First-principles data

| Formula | Space group | Case | Functional | Remark | Result |
|---|---|---|---|---|---|
| ZrTiSe₂Te₂ | Pm | two-dimensional crystal, 2 layers | r2SCAN | doubtful | density of states within about 0.2 eV of the Fermi level 0.247 states/eV per atom |
| SnTaVS6 | P312 | sheet, 2 layers | LDA | - | density of states within about 0.2 eV of the Fermi level 0.479 states/eV per atom; spin polarisation near the Fermi level 56.44 %; largest spin moment on one atom 0.879 μB |
| CSi₃ | R3m | - | PBEsol | - | density of states within about 0.2 eV of the Fermi level 0.224 states/eV per atom; mean Fermi velocity 8.080 10⁵ m/s |
| Ag | Fm-3m | - | LDA | doubtful | density of states within about 0.2 eV of the Fermi level 0.277 states/eV per atom |